Formula	Symmetry	Case	Method	Remark	Computed direct gap E_g^dir [eV]	experiment
AgVO2(IO3)2	Pccn	on the r2SCAN structure	HSE06 with spin-orbit coupling	-	2.67	-
Ba2ZnSi2O7	C2/c	-	PBE0	-	6.79	-
BaMn2P2	I4/mmm	-	revPBE	-	0.15	-
Cs2Hg3S4	Ibam	on the r2SCAN+rVV10 structure	DD-r2SCANH with spin-orbit coupling	-	3.51	band gap 2.81 eV (direct)
monoclinic samarium(III) phosphate	-	-	r2SCAN+D4	4f levels left out	6.52	-
disodium trititanate (Na2Ti3O7)	P21/m	-	DFT-HSE06	-	4.91	optical gap 3.7 eV (pristine, undoped, UV-vis diffuse reflectance)
La3CuGeSe7	P63	-	r2SCANh	-	2.25	band gap 2.0 eV (hexagonal, approximate value)
iron thiophosphate (FePS3)	C2/m	-	PBE+U	-	2.10	-